With DFT-r2SCAN, we obtain for a Zn2Ti3O8(1 0 1) slab (P-4, No. 81) (remark: may be polar) a surface energy per unit area of 1.23 J/m^2.
Calculations on a C14 Laves phase TaFe2(10-10) slab with DFT-r2SCAN yield a surface energy per unit area of 2.91 J/m^2.
Calculations on a CuRh(SO4)2(1 1 2) slab (C2/m, No. 12) with DFT-r2SCAN yield a surface energy per unit area of 0.43 J/m^2.
With r2SCAN+rVV10, we obtain for a KNO(1 0 0) slab (Imm2, No. 44) (remark: perhaps lowered by a distortion) a surface energy per unit area of 0.24 J/m^2.
With DFT-r2SCAN, we obtain for a Ru3Ge7(2 1 1) slab (Im-3m, No. 229) a surface energy per unit area of 1.21 J/m^2.
Calculations on a Na4Li7Cu3SnTe9(7 1 0) slab (C2221, No. 20) with DFT-r2SCAN yield a surface energy per unit area of 0.30 J/m^2.
Calculations on a KMn4As3(0 0 1) slab (P4/mmm, No. 123) with DFT-r2SCAN yield a surface energy per unit area of 0.29 J/m^2.
Calculations on the (121) surface of CdZnGe2As4 (I-4) with DFT-r2SCAN yield a surface energy per unit area of 0.65 J/m^2.